Formula	Symmetry	Case	Theory	Remark	Result
LiAu2CuSe2	P-6m2	-	GGA-PBEsol	doubtful	density of states within about 0.2 eV of the Fermi energy 0.172 states/eV per atom
ZrZnP	P-62m	+1.2% uniaxial strain along [0001]	GGA-PBEsol	-	density of states within about 0.2 eV of the Fermi energy 0.558 states/eV per atom; E$_{strain}$ 1.062 meV per atom; stress along the uniaxial loading direction (positive for tension) 1.630 GPa